- galena (PbS), Pb-site Co (Co<sub>Pb</sub>): r2SCAN+rVV10 distance from the Co atom to its nearest neighbour, S (charge 0) 2.37 Å, displacement of the Co atom from the lattice site (charge 0) 0.65 Å, distance from the Co atom to its nearest neighbour, S (charge -1) 2.31 Å, displacement of the Co atom from the lattice site (charge -1) 1.23 Å
- amorphous In-Ga-Zn-O (In:Ga:Zn = 3:2:1), O atom (neighbours Ga at 1.83 Å (which has 4 O), In at 2.10 Å (6 O), In at 2.13 Å (6 O); 2.52 Å from the defect) at interstitial H (charge -1; as H on metal; nearest metals Ga at 1.7 Å, Zn at 1.7 Å, Ga at 2.4 Å, In at 2.9 Å and In at 2.9 Å): LAK ΔSCF on r2SCAN geometries (remark: not checked against measurements; a learned potential made the glass; usually not the lowest form at this charge; without the cell's charged background, about 0.2 eV higher per unit of positive charge) core-level O 1s binding-energy shift (relative to its element's mean in the defect-free film) -0.15 eV
- gas-phase reaction ZrCpCl3 → ZrCpCl2 + Cl: a collision-limit estimate on ωB97M(2)//PBE0-D3(BJ) (remark: not checked against measurements) log10 of an upper bound on the high-pressure rate constant in s⁻¹ (200 °C) -33.8, log10 of an upper bound on the high-pressure rate constant in s⁻¹ (300 °C) -25.0, log10 of an upper bound on the high-pressure rate constant in s⁻¹ (400 °C) -18.8
- zinc-blende InSb (F-43m), Pd on In's site: DFT-HSE06 (remark: this charge state isn't settled) distance from the Pd atom to its nearest neighbour, Sb (charge -1) 2.59 Å, displacement of the Pd atom from the lattice site (charge -1) 0.03 Å
- non-crystalline Ga-Zn oxide of metal composition Ga:Zn = 1:2, Zn atom (bonded to 4 O at 1.87 to 2.08 Å), defect-free quenched configuration #7: r2SCAN with semicore states (remark: such values missed their lab check; a learned potential made the glass) quadrupole coupling C_Q of ⁶⁷Zn -31.5 MHz
- Al(CH<sub>3</sub>)<sub>3</sub>_ad → Al(CH<sub>3</sub>)<sub>2</sub>_ad + CH<sub>3</sub>_ad on F-precovered Al<sub>3</sub>Ti(110) (Al-term., 15.0 F_ad/nm²), in-plane cell area 1.4 nm²: rev-vdW-DF2 (remark: this method puts whole depositions too far uphill; the surface itself rearranges; the layer rearranges into a lower form than its reference; the layer has a lower arrangement that the search missed; may include a further rebuilding of the surface) reaction energy (each species adsorbed separately) -1.58 eV
- Rh(acac)3 on RhAl(110) with a mixed Al/Rh termination, acac: acetylacetonate: r2SCAN+rVV10//rev-vdW-DF2 (remark: the same calculation in rev-vdW-DF2 missed its lab check) adsorption energy (negative if bound) -2.05 eV
- Ga dangling bond with two As and one O back-bond near the Al<sub>2</sub>O<sub>3</sub>/cation-terminated In<sub>0.5</sub>Ga<sub>0.5</sub>As(001) interface, 0.5 Å into the In0.5Ga0.5As from interface 1, the upper cation-terminated (001) face of In0.5Ga0.5As against Al2O3, total charge 0, reaction: Ga• + HF → Ga-F + H: r2SCAN+rVV10 (remark: one path at one site in one model; an end point may not be fully relaxed; not checked against measurements) reaction energy from separated reactants to separated products 0.51 eV
- cubic BN, vacancy–Si defect pair (V<sub>B</sub>–Si<sub>B</sub>), charge -1, spin 1/2, about Cs symmetry, nucleus: N with 4 B at 1.56 to 1.58 Å, 2.43 Å from the atom with the most spin, mean of 2 alike: PBEsol on HSE06 geometries isotropic ¹⁴N hyperfine coupling a 6.71 MHz, axial ¹⁴N hyperfine coupling b (A∥ = a + 2b) 2.48 MHz, quadrupole coupling eQVzz/h of ¹⁴N 0.08 MHz, net spin on the atom (in its Voronoi cell) 0.040 electrons
- polar orthorhombic (Pca21) Hf0.75Zr0.25O2 with Sr on 3.12% of the cation sites and compensating vacancies on 1.56% of the O sites, stress-free, one quasi-random Hf23Zr8SrO63 cell, lowest unconstrained path found for polarization reversal in 32 formula units: r2SCAN+rVV10 (remark: not checked against measurements) switching barrier 51.6 meV per formula unit
- bixbyite In<sub>2</sub>O<sub>3</sub>, interstitial P (P<sub>i</sub>), charge state +5, free-carrier scattering neglected, defect concentration 1 × 10²⁰ cm⁻³, T = 300 K, RTA: r2SCAN + T-matrix and Boltzmann transport (remark: this method missed its lab check on dopants that give free carriers; the defect's scattering is probably a little low; rough, as an atom is too loosely held to be harmonic) phonon frequency (below which 50% of the heat is carried) 1.2 THz, phonon mean free path (below which 50% of the heat is carried) 29 nm
- outward diffusion of N at the ferromagnetic Ni(111) surface, 2.1 N atoms/nm², from its most stable site up to 2.15 Å deep to that on the surface: r2SCAN+rVV10 + harmonic transition-state theory on rescaled rev-vdW-DF2 geometries and vibrations (remark: the same calculation in rev-vdW-DF2 missed its lab check) log10 of the rate constant in s⁻¹ (200 °C) 8.0, log10 of the rate constant in s⁻¹ (300 °C) 8.9, log10 of the rate constant in s⁻¹ (400 °C) 9.5
- amorphous InGaZnO<sub>4</sub> quenched at 3 K/ps, O atom (neighbours Zn at 2.13 Å (which has 4 O), In at 2.16 Å (5 O), In at 2.16 Å (4 O), In at 2.28 Å (5 O); 2.83 Å from the defect) at an O vacancy (charge +2; the missing O was bonded to 3 In; nearest metals In at 2.2 Å, In at 2.3 Å, In at 2.4 Å, Zn at 2.8 Å and Ga at 3.4 Å): r2SCAN with a full core hole (remark: such values missed their lab check; a learned potential made the glass; includes a lasting rearrangement of the glass) shift of the onset of the O K-edge absorption (relative to the same atom without the defect) -0.18 eV, shift of the centroid of the O K-edge absorption (relative to the same atom without the defect) -0.18 eV
- non-crystalline In-Zn oxide of metal composition In:Zn = 1:3, O atom (bonded to 1 In and 3 Zn; 3.39 Å from the defect) at an O vacancy with one H 3.7 Å away (charge -1; as H on metal; the missing O was bonded to 4 Zn; the metals nearest to the vacant site are Zn at 1.3 Å, Zn at 1.7 Å, Zn at 1.7 Å, Zn at 2.8 Å and In at 3.3 Å): HSE06 on r2SCAN geometries (remark: such values missed their lab check; a learned potential made the glass; it may ionize in a larger cell; metals trap two of the electrons, and in HSE06 such forms are almost never as stable as charge +1; includes a lasting rearrangement of the glass) quadrupole coupling C_Q of ¹⁷O 1.51 MHz
- Ge (Fd-3m), ordered alloy with Si on 1 of 32 Ge sites, neutral Ge31Si cell of symmetry I-43m, in tension along [111], other stresses relaxed: DFT-PBEsol true tensile stress (at 1% tensile strain) 1.29 GPa, true tensile stress (at 2.5% tensile strain) 3.23 GPa, true tensile stress (at 5% tensile strain) 6.11 GPa, true tensile stress (at 7.5% tensile strain) 8.84 GPa, true tensile stress (at 10% tensile strain) 11.0 GPa, true tensile stress (at 12.5% tensile strain) 12.3 GPa
- a single Co adatom on Ru(0001) with Ag in a quarter of its top layer: DFT-PBEsol (remark: not checked against measurements; the added element's arrangement is assumed) hopping diffusion barrier in the easiest direction 1.219 eV
- gaseous SbCl3(SMe2), name: trichloro(dimethyl sulfide)antimony: G0W0@ωB97X-D3(BJ)//ωB97X-D3(BJ) binding energy of occupied level 1 (counted from the highest, with levels of like energy grouped) 9.2 eV
- gas-phase ligand exchange WH2Cp2 + Al(N(CH3)2)3 → WH(N(CH3)2)Cp2 + AlH(N(CH3)2)2: transition-state theory with Eckart tunneling on PBE0-D3(BJ)//ωB97X-D3(BJ) (remark: not checked against measurements) log10 of the rate constant in cm³ molecule⁻¹ s⁻¹ (100 °C, high-pressure limit) -31.4, log10 of the rate constant in cm³ molecule⁻¹ s⁻¹ (200 °C, high-pressure limit) -28.3, log10 of the rate constant in cm³ molecule⁻¹ s⁻¹ (300 °C, high-pressure limit) -26.3, log10 of the rate constant in cm³ molecule⁻¹ s⁻¹ (400 °C, high-pressure limit) -24.8
- hydroxylated monoclinic HfO<sub>2</sub>(001) surface bearing 7.6 bridging OH per nm², reaction O-H* + O-SiCl3* → (O)2SiCl2* + HCl (later ligand exchange; following O-H* + SiCl4 → O-SiCl3* + HCl; the grafted Si is bonded to two O and one OH of the surface), in-plane supercell area of 1.06 nm²: HSE06-D3(BJ)//r2SCAN+rVV10 calculated gap of the thin slab with its surface states (before the step) 5.00 eV, highest occupied level of the slab (before the step, relative to vacuum) -8.03 eV, lowest unoccupied level of the slab (before the step, relative to vacuum) -3.03 eV, calculated gap of the thin slab with its surface states (after the step, with any gaseous product gone) 5.59 eV, highest occupied level of the slab (after the step, with any gaseous product gone, relative to vacuum) -8.12 eV, lowest unoccupied level of the slab (after the step, with any gaseous product gone, relative to vacuum) -2.53 eV
- unsupported 6-cation-layer (001) slab cleaved from ferroelectric o-ZrO<sub>2</sub> (Pca21), polar axis c, 1×2 cell, 2 OH⁻ on the positive face and 2 H⁺ on the negative face, co-doped with 1 La for Zr and 1 F for O per 53 Å² cell, dopants in the middle layers: r2SCAN+rVV10 (remark: not checked against measurements) mean effective coordination number of La 6.1, mean bond length of La 2.375 Å, mean Bader charge of La 2.15 e, mean number of cations bound to F 2, mean bond length of F 2.170 Å, mean Bader charge of F -0.81 e
- bare 4H-SiC(11-20), C atom (in CH3; bonded to 3 H, and to Si of the surface) of reacted SiMe3Cl (split into C2H6ClSi (on C and Si) and CH3 (on Si)), coverage 0.93 per nm²: r2SCAN on r2SCAN+rVV10 geometries (remark: other products may be lower) Bader charge of C (ground state) -0.73 e, Bader charge of C (with the core hole, counting its charge) -1.46 e, adsorbate's gain of Bader electrons with the core hole (which overstates the charge transfer) 0.24
- amorphous In-Ga oxide (In:Ga = 1:2), O atom (neighbours Ga at 1.86 Å (which has 4 O), In at 2.02 Å (4 O), In at 2.34 Å (5 O); 1.7 Å from the defect) at an O vacancy (charge +2; the missing O was bonded to 2 In and 1 Ga; nearest metals In at 1.6 Å, Ga at 2.6 Å, In at 2.6 Å, Ga at 3.1 Å and Ga at 3.6 Å): r2SCAN with half a core hole (remark: such values missed their lab check; a learned potential made the glass; includes a lasting rearrangement of the glass) shift of the onset of the O K-edge absorption (relative to the same atom without the defect) 0.55 eV, shift of the centroid of the O K-edge absorption (relative to the same atom without the defect) 0.18 eV
- zinc blende GaSb (F-43m, no. 216), Ga–Be defect pair (Ga<sub>Sb</sub>–Be<sub>Ga</sub>), charge -1, C3v symmetry, local vibrational mode: the highest of 2 found about its light atoms, 2-fold degenerate: DFT-r2SCAN share of the mode's kinetic energy (on the defect's Be) 0.95
- the reaction CH3CH2I* → CH2CH2I* + H* on Rh(111) precovered with 2.5 Me-amd per nm², 1.57 nm² cell, Me-amd: N,N'-dimethylacetamidinate: rev-vdW-DF2 (remark: this method missed its lab check on clean surfaces' barriers; a reactant or product has no intact minimum; the clean surface's cell may differ in width) energy of the transition state less that on the clean surface, both relative to the gas 1.11 eV